{"formula": "amorphous HfO2 slab terminated by 6.7 F per nm²", "case": "reaction [C4H9S]* + MoO2Cl2 → Cl* + [C4H9S]MoO2Cl at a full inhibitor layer of butanethiol (bound by BuSH + F* → C4H9S* + HF; 4.2 per nm²), surface cell area 1.19 nm², p = 10 Pa", "xc": "transition-state theory on r2SCAN+rVV10", "remark": "not checked against measurements; an unconfirmed saddle; one patch of a glass that a learned potential made; the slab has a lower form; with estimated vibrations", "log10(net TOF / s⁻¹) at 250 °C, without competing reactions": 3.1, "log10(net TOF / s⁻¹) at 400 °C, without competing reactions": 3.2, "log10(net TOF / s⁻¹) at 550 °C, without competing reactions": 2.6}
{"formula": "clean Ru(0001)", "case": "reaction RuO4 → RuO3* + O* at a full inhibitor layer of ethanethiol (bound by EtSH → C2H5S* + ½ H2; 6.3 per nm²), surface cell area 1.57 nm², p = 10 Pa", "xc": "transition-state theory on rev-vdW-DF2//r2SCAN+rVV10", "remark": "not checked against measurements; each molecule is taken to wait as the bound ion; from a constrained structure, not a true saddle; the adsorbed precursor is ionized, so this holds only at about one per cell; the inhibitors move aside, over an unknown barrier; the rate leaves out the wait in a deeper state, so may be far too fast; the top may be a constrained point on the way into the layer; with estimated vibrations", "log10(net TOF / s⁻¹) at 150 °C, without competing reactions": -1.3, "log10(net TOF / s⁻¹) at 250 °C, without competing reactions": -0.9, "log10(net TOF / s⁻¹) at 350 °C, without competing reactions": -0.7}
{"formula": "bare W(110)", "case": "reaction [C4H9S]* + Mo(MeCp)(CO)2(NO) → MeCp* + [C4H9S]Mo(CO)2(NO) (Mo(MeCp)(CO)2(NO) = dicarbonyl(methylcyclopentadienyl)(nitrosyl)molybdenum) at a full inhibitor layer of butanethiol (bound by BuSH → C4H9S* + ½ H2; 6.1 per nm²), 1.48 nm² cell, gas at 10 Pa", "xc": "transition-state theory on rev-vdW-DF2//r2SCAN+rVV10", "remark": "not checked against measurements; a structure isn't fully relaxed; an inhibitor lifts off the surface, over an unknown barrier; from a constrained structure, not a true saddle; includes a rearrangement of the surface; other bonds change too; the final products' energy is unknown; the top may be a constrained point on the way into the layer; with estimated vibrations", "log10(net TOF / s⁻¹) at 150 °C, without competing reactions": -61.6, "log10(net TOF / s⁻¹) at 250 °C, without competing reactions": -50.8, "log10(net TOF / s⁻¹) at 350 °C, without competing reactions": -43.5}
{"formula": "bare tetragonal W2N(001), of the β-Mo2N type", "case": "reaction Ru(EtCp)2 → C14H17Ru* + H* (by C-H scission, with the H going to the surface's N; Ru(EtCp)2 = bis(ethylcyclopentadienyl)ruthenium), 1.46 nm² cell, gas at 10 Pa", "xc": "transition-state theory on optB88-vdW//r2SCAN+rVV10", "remark": "r2SCAN+rVV10 missed its lab check on sticking probabilities; crowded by its periodic images; its electronic state is in doubt; the adsorbed molecule has a nearly broken bond; the product can fall back, so it assumes a further step that takes 1 s; the slab has a lower form; with estimated vibrations", "log10(net TOF / s⁻¹) at 150 °C, without competing reactions": -12.6, "log10(net TOF / s⁻¹) at 250 °C, without competing reactions": -10.1, "log10(net TOF / s⁻¹) at 350 °C, without competing reactions": -8.4, "log10(net TOF / s⁻¹) at 450 °C, without competing reactions": -7.2}
{"formula": "clean Cu(111)", "case": "reaction Ru(tmm)(CO)3 → Ru(tmm)(CO)2* + CO* (Ru(tmm)(CO)3 = tricarbonyl(trimethylenemethane)ruthenium) at a full inhibitor layer of 1,2,4-triazole (bound by triazole → C2H2N3* + ½ H2; 5.4 per nm²), surface cell area 1.48 nm², p = 10 Pa", "xc": "transition-state theory on r2SCAN+rVV10", "remark": "not checked against measurements; a spectator ligand has slipped on or left its metal; the inhibitors move aside, over an unknown barrier; with estimated vibrations", "log10(net TOF / s⁻¹) at 150 °C, without competing reactions": -22.0, "log10(net TOF / s⁻¹) at 250 °C, without competing reactions": -18.0, "log10(net TOF / s⁻¹) at 350 °C, without competing reactions": -15.2}
{"formula": "dehydrated surface of amorphous SiO2 bearing strained, exposed Si centers and 1.4 free OH groups per square nanometer", "case": "reaction Ru(EtCp)2 → RuC14H17* + H* (Ru(EtCp)2 = bis(ethylcyclopentadienyl)ruthenium) at a full inhibitor layer of butanethiol (bound by BuSH → C4H9S* + H*; 0.7 per nm²), surface cell area 1.45 nm², p = 10 Pa", "xc": "transition-state theory on optB88-vdW//r2SCAN+rVV10", "remark": "not checked against measurements; from a constrained structure, not a true saddle; one patch of a glass that a learned potential made; the product can fall back, so it assumes a further step that takes 1 s; the slab has a lower form; with estimated vibrations", "log10(net TOF / s⁻¹) at 150 °C, without competing reactions": -16.5, "log10(net TOF / s⁻¹) at 250 °C, without competing reactions": -16.5, "log10(net TOF / s⁻¹) at 350 °C, without competing reactions": -16.4}
{"formula": "clean (001) surface of C54-TiSi2", "case": "reaction Hf(NMe2)4 → Hf(NMe2)3* + NMe2* (Hf(NMe2)4 = tetrakis(dimethylamido)hafnium) at a full inhibitor layer of (dimethylamino)trimethylsilane (bound by SiMe3(NMe2) → SiC3H9* + C2H6N*; 1.3 per nm²), less one molecule per cell,, surface cell area 1.57 nm², p = 10 Pa", "xc": "transition-state theory on rev-vdW-DF2//r2SCAN+rVV10", "remark": "not checked against measurements; the product can fall back, so it assumes a further step that takes 1 s; the slab has a lower form; with estimated vibrations", "log10(net TOF / s⁻¹) at 150 °C, without competing reactions": -0.3, "log10(net TOF / s⁻¹) at 250 °C, without competing reactions": 0.0, "log10(net TOF / s⁻¹) at 350 °C, without competing reactions": 0.2}
{"formula": "native oxide of molybdenum, modeled as amorphous MoO3 with 4.1 OH per nm²", "case": "reaction Ru(EtCp)2 → C14H17Ru* + H* (by C-H scission, and then H2O leaves to the gas; Ru(EtCp)2 = bis(ethylcyclopentadienyl)ruthenium) at a full inhibitor layer of (dimethylamino)trimethylsilane (bound by SiMe3(NMe2) + H* → SiC3H9* + C2H7N; 2.7 per nm²), surface cell area 1.46 nm², p = 10 Pa", "xc": "transition-state theory on optB88-vdW//r2SCAN+rVV10", "remark": "not checked against measurements; from a constrained structure, not a true saddle; its electronic state is in doubt; one patch of a glass that a learned potential made; with estimated vibrations", "log10(net TOF / s⁻¹) at 150 °C, without competing reactions": -12.3, "log10(net TOF / s⁻¹) at 250 °C, without competing reactions": -10.1, "log10(net TOF / s⁻¹) at 350 °C, without competing reactions": -8.6}
{"formula": "Si(100) (2×1) reconstructed surface with every dimer atom capped by one H", "case": "reaction Si-H* + MoO2Cl2 → Si-(MoO2Cl2·H)*, surface cell area 1.18 nm², p = 10 Pa", "xc": "transition-state theory on HSE06-D3(BJ)//r2SCAN+rVV10", "remark": "r2SCAN+rVV10 missed its lab check on sticking probabilities; a lower, reacted state exists; the product can fall back, so it assumes a further step that takes 1 s; with estimated vibrations", "log10(net TOF / s⁻¹) at 150 °C, without competing reactions": -4.5, "log10(net TOF / s⁻¹) at 250 °C, without competing reactions": -6.2, "log10(net TOF / s⁻¹) at 350 °C, without competing reactions": -7.4, "log10(net TOF / s⁻¹) at 450 °C, without competing reactions": -8.2}
{"formula": "amorphous Si2N2O slab bearing NH2 (1.7 nm⁻²), OH (3.4 nm⁻²) and NH (3.4 nm⁻²)", "case": "reaction O-H* + Hf(OtBu)4 → O-Hf(OtBu)3* + tBuOH (Hf(OtBu)4 = tetrakis(tert-butoxo)hafnium), surface cell area 1.18 nm², p = 10 Pa", "xc": "transition-state theory on r2SCAN+rVV10", "remark": "this method missed its lab check on sticking probabilities; a lower, reacted state exists; crowded by its periodic images; its edge-sharing tetrahedra may be unusually reactive; one patch of a glass that a learned potential made; the slab has a lower form", "log10(net TOF / s⁻¹) at 150 °C, without competing reactions": 4.1, "log10(net TOF / s⁻¹) at 250 °C, without competing reactions": 3.3, "log10(net TOF / s⁻¹) at 350 °C, without competing reactions": 1.9, "log10(net TOF / s⁻¹) at 450 °C, without competing reactions": 0.8}
{"formula": "0.50 ML O/Mo(110) in the (2×1) phase (3-fold hollow sites)", "case": "reaction MoO2Cl2 → MoOCl2* + O* at a full inhibitor layer of aniline (bound by aniline → C6H6N* + ½ H2; 3.9 per nm²), surface cell area 1.82 nm², p = 10 Pa", "xc": "transition-state theory on rev-vdW-DF2//r2SCAN+rVV10", "remark": "not checked against measurements; from a constrained structure, not a true saddle; the product can fall back, so it assumes a further step that takes 1 s; the top may be a constrained point on the way into the layer; with estimated vibrations", "log10(net TOF / s⁻¹) at 250 °C, without competing reactions": -15.2, "log10(net TOF / s⁻¹) at 400 °C, without competing reactions": -14.9, "log10(net TOF / s⁻¹) at 550 °C, without competing reactions": -14.7}
{"formula": "Si0.5Ge0.5(100) surface in which each Si–Ge dimer has OH on Si and H on Ge, with the OH alternating between the two sides of the row", "case": "reaction Ge-H* + Ru(tmm)(CO)3 → Ge-Ru(CO)3(tmm·H)* (Ru(tmm)(CO)3 = tricarbonyl(trimethylenemethane)ruthenium) at a full inhibitor layer of (dimethylamino)trimethylsilane (bound by SiMe3(NMe2) + H* → SiC3H9* + C2H7N; 3.3 per nm²), surface cell area 1.22 nm², p = 10 Pa", "xc": "transition-state theory on HSE06-D3(BJ)//r2SCAN+rVV10", "remark": "not checked against measurements; a structure isn't fully relaxed; from a constrained structure, not a true saddle; one random arrangement of the alloy; the final products' energy is unknown; with estimated vibrations", "log10(net TOF / s⁻¹) at 150 °C, without competing reactions": -50.4, "log10(net TOF / s⁻¹) at 250 °C, without competing reactions": -41.0, "log10(net TOF / s⁻¹) at 350 °C, without competing reactions": -34.5}